{"compound": "amorphous Zr29.5Ta3.3O67.2", "method": "r²SCAN with HSE06's shift", "remark": "a learned potential made the glass", "computed Tauc optical gap [eV]": 5.036, "n (λ = 633 nm)": 2.186}
{"compound": "amorphous Ge10.3Ti10.3Si6.3Te6.3O66.7", "method": "r²SCAN with HSE06's shift", "remark": "a learned potential made the glass", "computed Tauc optical gap [eV]": 4.234, "n (λ = 633 nm)": 1.871}
{"compound": "amorphous GeSbTeSe (atomic ratio Ge:Sb:Te:Se = 32:16:21:31)", "method": "r²SCAN with HSE06's shift", "remark": "a learned potential made the glass; this method failed a lab check: Tauc gap, between like materials", "computed Tauc optical gap [eV]": 0.696}
{"compound": "amorphous GeAsSbSe (atomic ratio Ge:As:Sb:Se = 31:11:16:42)", "method": "r²SCAN with HSE06's shift", "remark": "a learned potential made the glass; this method failed a lab check: Tauc gap, between like materials", "computed Tauc optical gap [eV]": 0.579}
{"compound": "amorphous Ta14.2Zr9.3Hf7.4O69", "method": "r²SCAN with HSE06's shift", "remark": "a learned potential made the glass", "computed Tauc optical gap [eV]": 4.812, "n (λ = 633 nm)": 2.114}
{"compound": "amorphous SbTe (atomic ratio Sb:Te = 31:69)", "method": "r²SCAN with HSE06's shift", "remark": "a learned potential made the glass; this method failed a lab check: Tauc gap, between like materials", "computed Tauc optical gap [eV]": 0.604}
{"compound": "amorphous GeSiTe (atomic ratio Ge:Si:Te = 37:31:32)", "method": "r²SCAN with HSE06's shift", "remark": "a learned potential made the glass; this method failed a lab check: Tauc gap, between like materials", "computed Tauc optical gap [eV]": 0.491}
{"compound": "amorphous Ge30In6Se64", "method": "r²SCAN with HSE06's shift", "remark": "a learned potential made the glass; this method failed a lab check: Tauc gap, between like materials", "computed Tauc optical gap [eV]": 1.548}
{"compound": "amorphous Ti18.8La17.4O63.8", "method": "r²SCAN with HSE06's shift", "remark": "a learned potential made the glass", "computed Tauc optical gap [eV]": 4.384, "n (λ = 633 nm)": 2.174}
{"compound": "amorphous Si30.2B3.7O66", "method": "r²SCAN with HSE06's shift", "remark": "a learned potential made the glass", "computed Tauc optical gap [eV]": 8.125, "n (λ = 633 nm)": 1.454}
{"compound": "amorphous Si53Ge30Al17 oxide", "method": "r²SCAN with HSE06's shift", "remark": "a learned potential made the glass", "computed Tauc optical gap [eV]": 5.450, "n (λ = 633 nm)": 1.537}
{"compound": "amorphous GeAsSe (atomic ratio Ge:As:Se = 38:21:41)", "method": "r²SCAN with HSE06's shift", "remark": "a learned potential made the glass; this method failed a lab check: Tauc gap, between like materials", "computed Tauc optical gap [eV]": 0.906}
{"compound": "amorphous Zr23La12.4O64.6", "method": "r²SCAN with HSE06's shift", "remark": "a learned potential made the glass", "computed Tauc optical gap [eV]": 5.181, "n (λ = 633 nm)": 2.138}
{"compound": "amorphous Ge35Te34Se31", "method": "r²SCAN with HSE06's shift", "remark": "a learned potential made the glass; this method failed a lab check: Tauc gap, between like materials", "computed Tauc optical gap [eV]": 0.699}
{"compound": "amorphous Hf59Zr41 oxynitride with 39% N", "method": "r²SCAN with HSE06's shift", "remark": "a learned potential made the glass", "computed Tauc optical gap [eV]": 3.335, "n (λ = 633 nm)": 2.440}
{"compound": "amorphous Hf66Ba23Zr11 oxide", "method": "r²SCAN with HSE06's shift", "remark": "a learned potential made the glass", "computed Tauc optical gap [eV]": 5.377, "n (λ = 633 nm)": 1.987}